Calculated properties

* CdAsS3 (space group No. 12): r2SCAN+rVV10 total magnetic moment per atom 0.0 μB per atom
* CuNb2Te4 (space group No. 11): r2SCAN+rVV10 total magnetic moment per atom 0.0 μB per atom
* Gd2W4O15 (space group P21/c): r2SCAN (remark: the magnetic order is undecided) total magnetic moment per atom 0.0 μB per atom
* MgBeGe2As4 (space group No. 82): r2SCAN total magnetic moment per atom 0.0 μB per atom
* MnNi5 (space group No. 12): r2SCAN total magnetic moment per atom 1.2 μB per atom
* Zr2AlN MAX phase: r2SCAN total magnetic moment per atom 0.0 μB per atom
* La4BrCl3 (space group I4/mmm): r2SCAN+rVV10 total magnetic moment per atom 0.0 μB per atom
* TaRh31 (space group No. 221): r2SCAN total magnetic moment per atom 0.0 μB per atom
* MgAlSiN3 (space group No. 9): r2SCAN total magnetic moment per atom 0.0 μB per atom
* Pd7In (space group No. 139): r2SCAN total magnetic moment per atom 0.0 μB per atom
* Eu4H9 (space group No. 139): HSE06 (remark: the magnetic order is undecided) total magnetic moment per atom 2.1 μB per atom
* Tb2Ir2Hg (space group Immm): r2SCAN (remark: 4f moments left out) total magnetic moment per atom 0.0 μB per atom
* Ca7Ce8CrRe8H48 (space group No. 216): r2SCAN (remark: the magnetic order is undecided) total magnetic moment per atom 0.2 μB per atom
* Sr6ZrO8 (space group No. 225): r2SCAN+rVV10 total magnetic moment per atom 0.0 μB per atom
* SmSF (space group No. 129): r2SCAN (remark: 4f moments left out) total magnetic moment per atom 0.0 μB per atom
* ordered Hf0.5Ti0.5C (space group No. 166): r2SCAN total magnetic moment per atom 0.0 μB per atom
* BaTbAgTe3 (space group No. 63): r2SCANh (remark: 4f moments left out) total magnetic moment per atom 0.0 μB per atom
* Nb5Se2 (space group No. 139): r2SCAN+rVV10 total magnetic moment per atom 0.0 μB per atom
* Mg24CdZn7Te32 (space group P-43m): HSEsol total magnetic moment per atom 0.0 μB per atom
* Cs2NaGaF6 (space group R-3m): r2SCAN+rVV10 total magnetic moment per atom 0.0 μB per atom
* Ca3La2Ag3SbF18 (space group No. 143): r2SCAN total magnetic moment per atom 0.0 μB per atom
* ZrCo4Ga3 (space group No. 166): r2SCAN total magnetic moment per atom 0.0 μB per atom
* CsAg2In (space group No. 59): r2SCAN total magnetic moment per atom 0.0 μB per atom
* Be16SnSi15As32 (space group No. 82): r2SCANh total magnetic moment per atom 0.0 μB per atom